{"formula": "fluorite-type NiSi2", "case": "neutral interstitial silicon, 24-atom cell, Si-rich growth conditions", "xc": "DFT-PBEsol", "defect formation enthalpy ΔH_f [eV]": 4.0}
{"formula": "AlCdInO4(11-20)", "sg": "R3m", "case": "6.7 Å thin film", "xc": "DFT-PBE", "EA [eV]": 4.8}
{"formula": "F4PbSr(11-20)", "sg": "R-3m", "case": "4.1 Å thin film", "xc": "DFT-PBE", "calculated energy gap [eV]": 5.2}
{"formula": "AgAu2", "sg": "Immm", "case": "neutral silver vacancy, 27-atom cell, Ag-rich growth conditions", "xc": "DFT-PBE", "remark": "doubtful: it includes the strain energy of another functional's geometry", "defect formation enthalpy ΔH_f [eV]": 0.8}
{"formula": "Cd2Hg3Te6Zn(010)", "sg": "Cm", "case": "6.7 Å thin film", "xc": "DFT (LDA)", "mean NN distance [Å]": 2.689, "film thickness measured between the outermost atomic centers [Å]": 4.940, "closest atom–atom distance [Å]": 2.595}
{"formula": "CuO", "sg": "P42/mmc", "xc": "DFT (LDA)", "density of states N(E) averaged over approximately E_F ± 0.2 eV [states/eV per atom]": 0.565, "⟨v_F⟩ [10⁵ m/s]": 2.937}
{"formula": "hcp Ni", "sg": "P63/mmc", "xc": "DFT-PBE", "a-axis lattice constant [Å]": 2.485, "length of lattice vector c [Å]": 4.080, "ρ_calc [g/cm3]": 8.932, "mean NN distance [Å]": 2.485, "closest atom–atom distance [Å]": 2.485, "measured": "a = 2.495, c = 4.088 Å (α, hcp, 298 K); Ni (fcc, Fm-3m): density 8.9 g/cm³ (298 K)"}
{"formula": "marcasite-type OsP2", "sg": "Pnnm", "case": "(010) surface, 5.9 Å film", "xc": "DFT-PBE", "EA [eV]": 4.9}